Simulation summary

1. amorphous InGaZnO4 (cooled at 270 K/ps), O atom (bonded to 2 In and 1 Ga; to 3 In and 1 Ga without the defect; 3.08 Å from the defect) at an O vacancy (charge +2; the missing O was bonded to 2 In and 1 Ga; nearest metals Ga at 2.1 Å, In at 2.4 Å, In at 2.8 Å, Ga at 3.5 Å and In at 3.8 Å): r2SCAN meta-GGA (remark: such values missed their lab check; a learned potential made the glass; includes a lasting rearrangement of the glass) ¹⁷O QCC (C_Q) 3.55 MHz, EFG tensor asymmetry 0.58
2. amorphous InGaZnO_x (In/Ga/Zn molar ratio 1/2/1), Ga atom (bonded to 4 O; 2.55 Å from the defect) at an O vacancy holding two H (charge +2; as one H on metal and a hydroxyl; the missing O was bonded to 1 In, 2 Ga and 1 Zn; nearest metals Ga at 1.7 Å, Ga at 2.2 Å, In at 2.4 Å, Zn at 2.5 Å and Zn at 3.6 Å): HSE06 on r2SCAN geometries (remark: such values missed their lab check; a learned potential made the glass; the sign means little, as η is near 1) gallium-71 quadrupolar coupling C_Q 19.4 MHz
3. amorphous In-Ga-Zn oxide (In:Ga:Zn = 1:1:4), O atom (bonded to 4 Zn; 2.85 Å from the defect) at an O vacancy holding one H (charge +1; as H on metal; the missing O was bonded to 1 In, 1 Ga and 2 Zn; nearest metals Ga at 1.9 Å, Zn at 2.0 Å, In at 2.5 Å, Zn at 2.6 Å and Zn at 3.3 Å): r2SCAN meta-GGA (remark: not checked against measurements; a learned potential made the glass; without the cell's charged background, about 0.2 eV higher per unit of positive charge; with the core hole its sign may differ) initial-state contribution to the O 1s binding energy shift from the average over O atoms in the defect-free film -0.21 eV, initial-state contribution to the O 1s binding energy shift, referenced to the same atom with no defect present 0.26 eV
4. SiO2/Si(001) stack (structure 2), Si atom (bonded to 1 O at 1.65 Å and 3 Si at 2.33 to 2.50 Å; 2.5 Å from the defect's centre; 2.4 Å into the Si from the interface) at interstitial H (charge -1; at the interface) in a stack: HSE06 ΔSCF (remark: atoms' shifts narrowly missed their lab check; one small model of the interface; the frozen core made Si's shifts 12% too large in test molecules) Si 2p CLS vs. the same atom with the defect absent -1.15 eV
5. an extra Sb atom in amorphous Si2N2O, mean over cells' lowest sites: r2SCAN+rVV10 on r2SCAN geometries (remark: not checked against measurements; a learned potential made the glass; the guest binds to a flaw of the glass in some cells) (2+/+) defect level above the top of the valence band 0.53 eV, (+/0) defect level above the top of the valence band 1.66 eV, acceptor ionization energy (0/−) 2.08 eV
6. NiSi (Pnma), off-center O on Ni's site: RPBE + defect scattering theory (remark: not checked against measurements) isotropic average of the dilute-limit defect resistivity per at.% 21.8 μΩ cm per at.%
7. Ga dangling bond back-bonded to three N atoms near the Al2O3/Al0.25Ga0.75N(0001) interface, 0.9 Å into the Al0.25Ga0.75N from interface 1, the Ga face, (0001), of Al0.25Ga0.75N against Al2O3, total charge 0, reaction: Ga-H + HF → Ga-F + H2: RPBE (remark: one path at one site in one model; an end point may not be fully relaxed; the products have a lower arrangement; not checked against measurements) E_TS − E_FS 0.78 eV, total-energy change from initial to final state -0.52 eV
8. HfO2 in the tetragonal P42/nmc phase with 6.25% lutetium and 6.25% niobium substitution on the cation sublattice, relaxed lattice parameters and positions (zero stress), one Hf28Lu2Nb2O64 SQS, no configurational averaging: r2SCAN+rVV10 (remark: this method missed its lab check; the tetragonal cell is distorted, and is tetragonal only on average; the cell is held, and may deform if free; functionals disagree widely) mean static relative permittivity at constant strain 50.8, lowest principal static dielectric constant at constant strain 20.0, intermediate principal static dielectric constant at constant strain 62.0, highest principal component of the static clamped-strain permittivity 70.5
9. GaN:Gd (16.7 cat%), layered hexagonal structure with the layers fixed flat, on a wurtzite-phase (0001) template at 0% epitaxial strain, single quasirandom Ga40Gd8N48 supercell: HSE06 on r2SCAN+rVV10 geometries (remark: not checked against measurements; 4f levels left out) highest occupied eigenvalue with the wurtzite film's set to zero (anion alignment) 0.32 eV, lowest unoccupied eigenvalue with the wurtzite film's set to zero (anion alignment) 0.04 eV
10. bare Mo(110) surface, reaction GaMe3 → GaMe2* + Me* (GaMe3 = trimethylgallium) at a full inhibitor layer of aniline (bound by aniline → C6H6N* + ½ H2; 2.6 per nm²), less one molecule per cell,, supercell area 1.54 nm², p_gas = 10 Pa: transition-state theory on r2SCAN+rVV10 (remark: not checked against measurements; from a constrained structure, not a true saddle; the product can fall back, so it assumes a further step that takes 1 s; with estimated vibrations) log10(r_net / s⁻¹) per site at 150 °C, competing reactions neglected 4.3, log10(r_net / s⁻¹) per site at 250 °C, competing reactions neglected 4.0, log10(r_net / s⁻¹) per site at 350 °C, competing reactions neglected 3.4
11. diamond-cubic Ge (Fd-3m), Mn_Ge, M_tot = 3 μ_B at q = 0, M_tot = 4 μ_B at q = -1: HISS (remark: may be a broken-symmetry spin state; such values missed their lab check) relaxation energy in charge state 0, from the equilibrium geometry of charge state -1 0.05 eV, Huang-Rhys parameter for charge state 0, from the relaxed geometry of charge state -1 5.2, ħω_eff, charge state q = 0, along the 0/-1 configuration coordinate 9 meV, relaxation energy in charge state -1, from the equilibrium geometry of charge state 0 0.07 eV, Huang-Rhys parameter for charge state -1, from the relaxed geometry of charge state 0 5.2, ħω_eff, charge state q = -1, along the 0/-1 configuration coordinate 13 meV
12. AlNi (Pm-3m), freestanding (110) thin film (t = 1.21 nm), thickness: 6 atomic layers, top-side adsorbate: ordered O at 8.6 atoms/nm², temperature: 300 K, transport direction: [001]: PBEsol on rescaled r2SCAN geometries (remark: not checked against measurements) Sharvin conductance per width G_Sh/W at a Fermi-level offset of -0.2 eV 12.6 G₀/nm, Sharvin conductance per width G_Sh/W at a Fermi-level offset of -0.1 eV 12.4 G₀/nm, Sharvin conductance per width G_Sh/W at a Fermi-level offset of +0.1 eV 12.0 G₀/nm, Sharvin conductance per width G_Sh/W at a Fermi-level offset of +0.2 eV 12.8 G₀/nm
13. single Cu adatom on the Ta(110) surface whose outermost layer is one-quarter Ni: transition-state theory on PBEsol (remark: not checked against measurements; the added element's arrangement is assumed; the prefactor is assumed, and may be tenfold off) k_ex per path, adatom ↔ surface atom (T = 25 °C) 1.8 s⁻¹, k_ex per path, adatom ↔ surface atom (T = 100 °C) 500 s⁻¹, k_ex per path, adatom ↔ surface atom (T = 250 °C) 310000 s⁻¹, k_ex per path, adatom ↔ surface atom (T = 400 °C) 1.1e+07 s⁻¹
14. gaseous GeMe3Cl, name: chlorotrimethylgermane: ωB97M-V//ωB97X-D3(BJ) (remark: not checked against measurements; the ion is at best metastable) VDE of the anionic complex of weakly interacting fragments 3.32 eV
15. pristine Co(0001), surface Co atom (bonded to 9 Co, and to O of the adsorbate; 0.1 Å above the adsorbate-free surface's top heavy atom; one of 3 alike) beside intact adsorbed O2, coverage = 1.19/nm2: PBEsol ΔSCF on r2SCAN+rVV10 geometries (remark: at best metastable, as a reacted form is lower; about the mean of a spin-split line) Co 2p3/2 core-level shift with respect to the substrate line -0.07 eV
16. stepped 4H-SiC(0001) surface with bilayer steps, H-terminated except at the reaction site, reaction N2(g) → N2* (addition to dangling bonds; one N atom bonds to each site) at an atom of a step's edge and the lower terrace's nearest (bare C and bare Si), surface cell area 2.62 nm²: RPBE//r2SCAN+rVV10 (remark: not checked against measurements) ΔE_rxn from the separated reactants to the product 0.07 eV
17. the gas-phase dissociation HfCl2I → HfCl2 + I: B2GP-PLYP-D3(BJ)//ωB97X-D3(BJ) (remark: not checked against measurements; includes a large, rough spin-orbit shift; spin-contaminated) BDE(0 K) 3.79 eV
18. amorphous In-Zn mixed oxide with a molar In-to-Zn ratio of 1:1, O atom (bonded to 2 In and 2 Zn; 2.75 Å from the defect) at interstitial H (charge -1; as H on metal; nearest metals In at 1.8 Å, Zn at 2.3 Å, Zn at 2.6 Å, Zn at 2.7 Å and In at 3.2 Å): HSE06 on r2SCAN geometries (remark: such values missed their lab check; a learned potential made the glass; usually not the lowest form at this charge) ¹⁷O QCC (C_Q) -1.63 MHz
19. α-OSn (P4/nmm), K_Sn: r2SCAN+rVV10 Bader charge on K for defect charge state q = -1 0.78 e
20. Nb4C3 (Pm-3m): rev-vdW-DF2 (remark: has imaginary modes) minimum C-C distance 3.140 Å, shortest C-Nb interatomic distance 2.220 Å, minimum Nb-Nb distance 3.140 Å
21. monoclinic O2Zr, Rh_Zr, spin state with total moment 1 μB for defect charge -4 and 0 μB for defect charge -5, metastable form of the defect at charge -5: HISS (remark: one charge is never the lowest (negative U); it has rearranged away from the named sites; a lower electronic state was found; such values missed their lab check) vertical photoionization energy for electron emission from charge state -5 1.64 eV
22. Hf(NH) on the Hf/N-terminated (100) surface of HfN: rev-vdW-DF2 (remark: the program warned about an electronic state) net Bader charge of the adsorbate -0.24 e, adsorption-induced work function shift Δφ for a surface area of 1.03 nm² per adsorbate 0.09 eV, top harmonic vibrational frequency of the adsorbed species 3416 cm-1
23. gaseous WO2(NMe2), name: (dimethylamido)dioxotungsten: binary-encounter-Bethe (BEB) theory on Hartree-Fock orbitals with an ωB97M-V threshold (remark: not checked against measurements; Hartree-Fock's electronic state may differ from DFT's) σ_ion (total, electron impact, 70 eV) 13.4 Å², σ_ion (total, electron impact, 100 eV) 13.5 Å², σ_ion (total, electron impact, 200 eV) 11.2 Å², σ_ion (total, electron impact, 500 eV) 6.86 Å², σ_ion (total, electron impact, 1000 eV) 4.23 Å²
24. interstitial hydrogen in amorphous indium zinc oxide (In:Zn = 1:2), structure 5, 156 atoms per cell: HISS + transition-state theory with r2SCAN prefactors (remark: a learned potential made the glass; the activation energy is too high, to judge by measurements) activation energy of diffusion for the defect in the +1 charge state, 100–400 °C 1.41 eV, log10 of the diffusion prefactor in cm²/s (charge +1, 100 to 400 °C) -0.6
25. clean Si(100)-p(2×2) with buckled dimers, C atom (bonded to 3 H and C; one of 2 alike) of intact adsorbed acetone, coverage = 0.85/nm2: r2SCAN ΔSCF on r2SCAN+rVV10 geometries BE(C 1s) relative to E_vac of the surface prior to adsorption (single-line experimental calibration) 289.46 eV
26. scission of chemisorbed SiI into I and Si adatoms on Si-terminated NbSi2(10-12): harmonic transition-state theory on rev-vdW-DF2 (remark: this method missed its lab check on barriers; the saddle is mainly another motion than the bond's breaking) log10(k_rev/s⁻¹) at 300 °C, per site at unit coverages 6.6
27. bare Cu(111), reaction [C4H10O3P]* + Ru(tmm)(CO)3 → [C4H10O3P]Ru(tmm)(CO)2* + CO (Ru(tmm)(CO)3 = tricarbonyl(trimethylenemethane)ruthenium) at a full inhibitor layer of butylphosphonic acid (bound by BuPO3H2 → PC4H10O3* + ½ H2; 5.4 per nm²), less one molecule per cell,, 1.48 nm² cell: r2SCAN+rVV10 (remark: not checked against measurements; from a constrained structure, not a true saddle; the products lie above the transition state; the reference layer relaxed to a lower form; the top may be a constrained point on the way into the layer) TS energy relative to separated reactants 2.18 eV
28. H-transfer step from adsorbed CH3C(CH)CH2 to the Ru(10-15) surface, CH3C(CH)CH2* → CH2C(CH)CH2* + H*: r2SCAN+rVV10//rev-vdW-DF2 (remark: the same calculation in rev-vdW-DF2 missed its lab check) E_a from the adsorbed reactant 0.02 eV
29. (111)-oriented CoSi2 with a bare surface ending in the atomic planes Si, Co, Si, surface Co atom (bonded to 7 Si, and to In of the adsorbate; 0.5 Å below the adsorbate-free surface's top heavy atom) beside intact adsorbed InCl3, coverage = 0.91/nm2: r2SCAN ΔSCF on r2SCAN+rVV10 geometries (remark: its lab check passed, but had no case like this; at best metastable, as a reacted form is lower) Co 2p3/2 core-level shift with respect to the substrate line 0.00 eV, Co 2p3/2 initial-state shift vs. the substrate line 0.09 eV, relaxation contribution to the Co 2p3/2 chemical shift with respect to the substrate peak -0.09 eV
30. a-HfO2 with a surface OH coverage of 6.7 per nm², reaction O-H* + HfCp(NMe2)3 → O-Hf(C5H5)(NMe2)2* + HNMe2 (HfCp(NMe2)3 = (cyclopentadienyl)tris(dimethylamido)hafnium) at a full inhibitor layer of butanethiol (bound by BuSH + OH* → C4H9S* + H2O; 3.3 per nm²), supercell area 1.19 nm², p_gas = 10 Pa: transition-state theory on HSE06-D3(BJ)//r2SCAN+rVV10 (remark: not checked against measurements; one patch of a glass that a learned potential made; with estimated vibrations) log10[k(250 °C)/s⁻¹] for the adsorbed precursor state reacting -3.1
31. an adatom of Au on free-standing monolayer GaTe: dielectric-dependent range-separated hybrid r2SCAN (remark: the same atoms are lower as another defect; such values missed their lab check) (+/0) defect level above the top of the valence band 1.16 eV, donor ionization energy (+/0) 1.67 eV, (+1/0) charge transition level relative to the vacuum level -4.92 eV, acceptor ionization energy (0/−) 2.32 eV, (0/−) defect level below the bottom of the conduction band 0.52 eV, (0/-1) charge transition level relative to the vacuum level -3.77 eV
32. gas-phase electron-impact dissociative ionization RuO4 + e⁻ → O⁺ + RuO3 + 2e⁻: r2SCAN-D4//ωB97X-D3(BJ) (remark: not checked against measurements) thermodynamic threshold energy at 0 K 18.27 eV